We ran transition-state theory on rev-vdW-DF2//r²SCAN+rVV10 on the reaction O-H* + Mo(NtBu)2(NMe2)2 → O-Mo(NtBu)2(NMe2)* + HNMe2 (Mo(NtBu)2(NMe2)2 = bis(tert-butylimido)bis(dimethylamido)molybdenum) at a full inhibitor layer of acetic acid (bound by AcOH + OH* → C2H3O2* + H2O; 3.4 per nm²), less one molecule per cell, on amorphous SiO2 with 4.1 OH per nm² (1.45 nm² cell, gas at 10 Pa) (remark: not checked against measurements; an unconfirmed saddle; one patch of a glass that a learned potential made; the separated products may be too high; the slab has a lower form; with estimated vibrations) and found that its common logarithm of the net per-site reaction rate in s⁻¹ at 150 °C, competition from other reactions ignored is 4.1, its common logarithm of the net per-site reaction rate in s⁻¹ at 250 °C, competition from other reactions ignored is 3.6 and its common logarithm of the net per-site reaction rate in s⁻¹ at 350 °C, competition from other reactions ignored is 2.6.

When the reaction [C6H5N]H* + MoO2Cl2 → [C6H5N]MoO2Cl* + HCl at a full inhibitor layer of aniline (bound by aniline → C6H6N* + ½ H2; 2.6 per nm²) on bare Mo(110) surface (1.54 nm² supercell, gas pressure 10 Pa) is calculated with transition-state theory on r²SCAN+rVV10 (remark: not checked against measurements; the adsorbed precursor is ionized, so this holds only at about one per cell; with estimated vibrations), the common logarithm of the net per-site reaction rate in s⁻¹ at 250 °C, competition from other reactions ignored is -6.1, the common logarithm of the net per-site reaction rate in s⁻¹ at 400 °C, competition from other reactions ignored is -5.0 and the common logarithm of the net per-site reaction rate in s⁻¹ at 550 °C, competition from other reactions ignored is -4.3.

When the reaction O-H* + Mo(PhEt)2 → O-Mo(PhEt)(PhEt·H)* (Mo(PhEt)2 = bis(ethylbenzene)molybdenum) at a full inhibitor layer of bis(dimethylamino)dimethylsilane (bound by SiMe2(NMe2)2 + H* → SiC4H12N* + C2H7N; 1.8 per nm²) on OH-terminated amorphous Al2O3 (7.2 OH nm⁻²) (1.11 nm² supercell, gas pressure 10 Pa) is calculated with transition-state theory on HSE06-D3(BJ)//r²SCAN+rVV10 (remark: not checked against measurements; a spectator ligand has slipped on or left its metal; an unconfirmed saddle; crowded by its periodic images; one patch of a glass that a learned potential made; the product can fall back, so it assumes a further step that takes 1 s; the slab has a lower form; with estimated vibrations), the common logarithm of the net per-site reaction rate in s⁻¹ at 150 °C, competition from other reactions ignored is -32.7, the common logarithm of the net per-site reaction rate in s⁻¹ at 250 °C, competition from other reactions ignored is -29.5 and the common logarithm of the net per-site reaction rate in s⁻¹ at 350 °C, competition from other reactions ignored is -27.4.

When the reaction NH2* + phenol → OPh* + NH3 on amorphous Si3N4 with 4.3 NH2 and 4.3 NH per nm² (1.16 nm² cell, gas at 10 Pa) is calculated with transition-state theory on rev-vdW-DF2//r²SCAN+rVV10 (remark: this method missed its lab check on sticking probabilities; its edge-sharing tetrahedra may be unusually reactive; one patch of a glass that a learned potential made; the slab has a lower form; with estimated vibrations), the common logarithm of the net per-site reaction rate in s⁻¹ at 150 °C, competition from other reactions ignored is -3.5, the common logarithm of the net per-site reaction rate in s⁻¹ at 250 °C, competition from other reactions ignored is -3.1, the common logarithm of the net per-site reaction rate in s⁻¹ at 350 °C, competition from other reactions ignored is -2.8 and the common logarithm of the net per-site reaction rate in s⁻¹ at 450 °C, competition from other reactions ignored is -2.5.

When the reaction HfI4 → HfI3* + I* at a full inhibitor layer of butylphosphonic acid (bound by BuPO3H2 → PC4H10O3* + ½ H2; 5.7 per nm²) on bare Ru(0001) surface (1.57 nm² supercell, gas pressure 10 Pa) is calculated with transition-state theory on r²SCAN+rVV10 (remark: not checked against measurements; from a constrained structure, not a true saddle; the final products' energy is unknown; the inhibitors move aside, over an unknown barrier; the reference layer relaxed to a lower form; with estimated vibrations), the common logarithm of the net per-site reaction rate in s⁻¹ at 150 °C, competition from other reactions ignored is -72.3, the common logarithm of the net per-site reaction rate in s⁻¹ at 250 °C, competition from other reactions ignored is -58.8 and the common logarithm of the net per-site reaction rate in s⁻¹ at 350 °C, competition from other reactions ignored is -49.6.

We ran transition-state theory on ωB97M-V//r²SCAN+rVV10 on the reaction BuSH → SBu* + H* (by S-H scission; BuSH = butanethiol) on bare amorphous HfO2 (1.19 nm² cell, gas at 10 Pa) (remark: r2SCAN+rVV10 missed its lab check on sticking probabilities; no saddle was found; one patch of a glass that a learned potential made; the product can fall back, so it assumes a further step that takes 1 s) and found that its common logarithm of the net per-site reaction rate in s⁻¹ at 150 °C, competition from other reactions ignored is 4.4, its common logarithm of the net per-site reaction rate in s⁻¹ at 250 °C, competition from other reactions ignored is 4.4, its common logarithm of the net per-site reaction rate in s⁻¹ at 350 °C, competition from other reactions ignored is 3.7 and its common logarithm of the net per-site reaction rate in s⁻¹ at 450 °C, competition from other reactions ignored is 1.4.

We ran transition-state theory on optB88-vdW//r²SCAN+rVV10 on the reaction Mo(PhEt)2 → Mo(PhEt)* + PhEt* (Mo(PhEt)2 = bis(ethylbenzene)molybdenum) at a full inhibitor layer of acetic acid (bound by AcOH → C2H3O2* + ½ H2; 5.6 per nm²) on bare (100) face of TiN (1.78 nm² supercell, gas pressure 10 Pa) (remark: not checked against measurements; from a constrained structure, not a true saddle; its electronic state is in doubt; the final products' energy is unknown; with estimated vibrations) and found that its common logarithm of the net per-site reaction rate in s⁻¹ at 150 °C, competition from other reactions ignored is -74.8, its common logarithm of the net per-site reaction rate in s⁻¹ at 250 °C, competition from other reactions ignored is -60.8 and its common logarithm of the net per-site reaction rate in s⁻¹ at 350 °C, competition from other reactions ignored is -51.3.

When the reaction Hf(NMe2)4 → C8H23HfN4* + H* (by C-H scission; Hf(NMe2)4 = tetrakis(dimethylamido)hafnium) at a full inhibitor layer of aniline (bound by aniline → C6H6N* + ½ H2; 2.0 per nm²), less one molecule per cell, on bare W(110) surface (1.48 nm² supercell, gas pressure 10 Pa) is calculated with transition-state theory on optB88-vdW//r²SCAN+rVV10 (remark: not checked against measurements; an unconfirmed saddle; with estimated vibrations), the common logarithm of the net per-site reaction rate in s⁻¹ at 150 °C, competition from other reactions ignored is 4.1, the common logarithm of the net per-site reaction rate in s⁻¹ at 250 °C, competition from other reactions ignored is 4.1 and the common logarithm of the net per-site reaction rate in s⁻¹ at 350 °C, competition from other reactions ignored is 4.0.

When the reaction [C2H3O2]* + AlMe2(OiPr) → Me* + [C2H3O2]AlMe(OiPr)* (AlMe2(OiPr) = isopropoxodimethylaluminium) at a full inhibitor layer of acetic acid (bound by AcOH → C2H3O2* + ½ H2; 6.7 per nm²), less one molecule per cell, on bare Cu(111) surface (1.48 nm² supercell, gas pressure 10 Pa) is calculated with transition-state theory on optB88-vdW//r²SCAN+rVV10 (remark: not checked against measurements; the product can fall back, so it assumes a further step that takes 1 s; with estimated vibrations), the common logarithm of the net per-site reaction rate in s⁻¹ at 150 °C, competition from other reactions ignored is 4.3, the common logarithm of the net per-site reaction rate in s⁻¹ at 250 °C, competition from other reactions ignored is 3.9 and the common logarithm of the net per-site reaction rate in s⁻¹ at 350 °C, competition from other reactions ignored is 2.2.